Simulation summary

Formula & System & Functional & Remark & Calculated electronic band gap of the thin slab model at the end of the step, including surface states, with any evolved gas removed [eV] & Highest occupied energy level of the slab relative to vacuum after the reaction step and removal of any gaseous product [eV] & Lowest unoccupied energy level of the slab relative to vacuum after the reaction step and removal of any gaseous product [eV] \\
\hline
non-crystalline SiO$_{2}$ with free OH at an areal density of 1.4 nm⁻² & etch step (*O)3Si(OH) + HF(g) + NH3(g) → (*O)3SiF + H2O(g) + NH3(g) (HF replacing OH, with NH3 as the proton's relay), at the Si that starts bonded to O at 1.62, O at 1.64, O at 1.64 and O at 1.66 Å, whose 1.62 Å bond breaks, 1.45 nm² cell & HSE06-D3(BJ)//r2SCAN+rVV10 & one patch of a glass that a learned potential made; one site of one small amorphous model; other bonds change too; the surface is metastable, as it has a lower form & 6.95 & -8.98 & -2.03 \\